crystal, system, theory, N↑ − N↓ in the atom's Voronoi cell [electrons]
diamond (C), "O–Al defect pair (O_C–Al_C), charge -2, spin 1/2, about C1 symmetry, nucleus: C with 1 O at 1.29 Å and 3 C at 1.50 to 1.53 Å, 3.0 Å from the atom with the most spin", r2SCAN on HSE06 geometries, 0.030